First-principles data

At the r²SCAN level, Nd3WO6(BO3) in P63 shows an E_f of -3.27 eV/atom.
According to derived from HSE06, and from the study of self-trapping (r2SCAN, with the carrier's self-interaction removed), with any spin-orbit correction, wolframite-type ScTaO4 in P2/c has a calculated band gap (including any spin-orbit correction) minus the self-trapped electron level depth of 4.61 eV.
At the HSEsol level, Cd16Zn16Se31S in Imm2 shows a density of 5.55 g/cm3 and an energy relative to the most stable decomposition products of 15 meV per atom.
According to r2SCANh, the manganese oxide Mn5O8 in C2/m has an E_f of -2.04 eV/atom.
According to GGA-PBEsol, BiSc4Te3 in I4/mmm has an E_f of -1.06 eV/atom.
According to r²SCAN, the (011) Ca16Ge15SiO48 surface in P-1 has a surface energy σ of 1.33 J/m^2.
At the r²SCAN level, cadmium phosphate (Cd3(PO4)2) in P21/c shows a net spin moment of 0.00 Bohr magnetons per atom.
According to r²SCAN, YNiSn in Pnma has a mean energy for a set of vacant lattice sites of 1.73 eV.
At the r²SCAN level, the (100) rock-salt barium sulfide surface shows an ionization potential (semilocal DFT) of 4.58 eV and a semi-local DFT electron affinity (EA) of 2.02 eV. When BaS (cubic, Fm-3m) is measured, the ionisation energy is 4.9 eV (298 K, photoelectric threshold) and the electron affinity is 0.84 eV (800 K).
According to HSEsol, the lanthanum silver fluoride LaAg5F8 in I-4m2 has an E_f of -1.94 eV/atom.
According to r²SCAN, the Ca-Sc-Pd compound CaSc5Pd6 in Cmmm has a density of 6.80 g/cm3, an energy relative to the most stable decomposition products of 21 meV per atom, an E_coh of 4.76 eV/atom and a D(E_F) of 0.57 per eV per atom.
At the r2SCAN+rVV10 level, the rubidium aluminum antimonide Rb6AlSb3 in P21/m shows an incompressibility of 16 GPa.
According to r²SCAN, the Sr-Pd-Al compound SrPd2Al in Pnma has an incompressibility of 76 GPa.
According to r²SCAN, the (111) surface plane of Ni-Pt-Ga compound Ni2PtGa in P4/mmm has a vacuum work function of 4.87 eV.
According to r²SCAN, a neutral vacant Si site (Va_Si) in forsterite (magnesium orthosilicate) in Pnma has a change in net magnetic moment per vacancy of 0.00 μ_B.
According to r²SCAN, the (01-11) surface of Sr17Cu18HgP18 in P-3m1 has a surface energy σ of 0.91 J/m^2.